C₁₀H₆N₄O₄ [Fmmm] by HSE06+D3(BJ) (remark: doubtful: it includes the strain energy of another functional's geometry) -> formation energy -0.31 eV/atom
Y₂Ni₄In₃ [P-3m1] by SevenNet-l3i5 (machine-learned potential) -> elastic constant C11 131.6 GPa, elastic constant C12 85.52 GPa, elastic constant C13 70.09 GPa, elastic constant C33 125.7 GPa, elastic constant C44 1.70 GPa
Ga₂SSe₂ [C2/m], on the lattice of Sc2SSe2 by r2SCAN -> computed smallest direct gap 0.900 eV
Ba₆W₃O₁₄ [P3] by r2SCAN -> formation energy -2.74 eV/atom
HfZrSiO6 [P3m1] by r2SCAN+rVV10 -> computed smallest direct gap 2.858 eV
Zr₆W [R-3] by EAM (force field) -> volume 21.7 Å³/atom
NaMg₂AlSeS₃ [Cm] by HSE06 -> lattice constant a 8.499 Å, lattice constant b 8.568 Å, lattice constant c 6.636 Å, density 2.413 g/cm³, mean distance to the nearest neighbour 2.378 Å, β of the conventional cell 128.8 °
CoPt2Pd [P4/mmm] by PBEsol+SOC -> computed band gap 0.00 eV